r²SCAN+rVV10 gives the short-circuited TiN(111)/wz-Al<sub>0.67</sub>Sc<sub>0.33</sub>N(0001)/TiN(111) heterostructure with each electrode terminated by its Ti plane (8 cation planes thick, ordered alloy with zigzag chains of the rarer cation, rock-salt TiN strained to fit the film, abrupt single-domain model, with 1/3 H added for each outermost cation at its top interface, polarized toward the top interface, at the interface that the polarization points toward) (remark: not checked against measurements; the electrode is strained by up to 5.6%) a N<sub>contacts</sub>/A for Al(film)–Ti(electrode) of 21.7 per nm², a shortest contact distance between film Al and electrode Ti atoms of 3.06 Å and an interatomic distance averaged over Al(film)···Ti(electrode) contacts of 3.10 Å.